At the r2SCAN+rVV10 level, amorphous Ti74Ta19Ba7 oxide (remark: a learned potential made the glass) shows a mass density of 5.02 g/cc. According to r2SCAN+rVV10, melt-quenched amorphous Ti0.53Ta0.36Al0.11O2.125 (remark: a learned potential made the glass) has a mass density of 5.371 g/cc, a modulus of elasticity in tension of 97.242 GPa, an average cation coordination of 5.365, a mean bond length of 1.923 Å and an energy of formation from the elements of -3.167 eV per atom. According to r2SCAN+rVV10, amorphous Si71Al15B14 oxide (remark: a learned potential made the glass) has a mass density of 2.173 g/cc, a modulus of elasticity in tension of 62.099 GPa, an average cation coordination of 3.842, a mean bond length of 1.607 Å and an energy of formation from the elements of -2.922 eV per atom. According to r2SCAN+rVV10, amorphous Si95Ba5 oxide (remark: a learned potential made the glass) has a mass density of 2.48 g/cc.